Crystal & System & Method & Remark & Result \\
\hline
a polycrystalline bcc Mo interconnect line with no liner & trench twice as deep as wide, 295 K, diffuse walls, grains as long as the conductor is wide & r2SCAN + a Boltzmann-Landauer line model & not checked against measurements; some of the line model's inputs missed their lab checks; the grain boundaries' resistance may not be converged & resistivity including size effects at 8 nm trench width 22.7 μΩ cm; resistivity including size effects at 10 nm trench width 19.2 μΩ cm; resistivity including size effects at 15 nm trench width 14.5 μΩ cm; resistivity including size effects at 20 nm trench width 12.2 μΩ cm; resistivity including size effects at 50 nm trench width 8.01 μΩ cm \\
the gas-phase dissociative ionization e⁻ + RhI2 → RhI⁺ + I + 2 e⁻ & - & B2GP-PLYP-D3(BJ)//ωB97X-D3(BJ) & not checked against measurements; includes a large, rough spin-orbit shift; a ground state's spin is unsure & thermochemical threshold E$_{th}$(0 K) 10.14 eV \\
α-cristobalite SiO2(101) with 4.9 single silanols per nm² & N atom (in C12H34N4Zr; bonded to 2 C and Zr; one of 2 alike) of reacted Zr(NEtMe)4 (turned into C12H34N4Zr (with H2 from the slab, on O)), coverage 0.61 per nm² & r2SCAN ΔSCF on r2SCAN+rVV10 geometries & its lab check passed, but had no case like this; other products may be lower & N 1s binding energy (referenced to the vacuum level of the adsorbate-free surface, calibrated to one measured line) 403.65 eV \\
oxidative addition reaction Ni(CO)$_3$ + SiH$_2$Cl$_2$ → Ni(SiH$_2$Cl)Cl(CO)$_3$ in the gas phase & - & CCSD(T)//ωB97X-D3(BJ) & the same calculation in ωB97M-V missed its lab check on transition metals' reaction enthalpies; a large T1 diagnostic; a species has a lower, rearranged form; the path may end in a higher isomer of the product & Δ$_r$H(298 K) 48.4 kJ mol⁻¹ \\